Formula; Space group; System; Theory; Adhesion energy per unit area on α-Al2O3(0001) from a machine-learned interatomic potential (MLIP-optimized geometry, no DFT optimization) [J/m^2]; Ratio of work of adhesion on sapphire(0001) to work of cohesion (computed and relaxed with a machine-learning potential, not DFT)
B2 ScAl; Pm-3m; partner: sapphire(0001), face: (1 1 1); a learned potential, on a structure that it relaxed and DFT didn't; 2.89; 0.81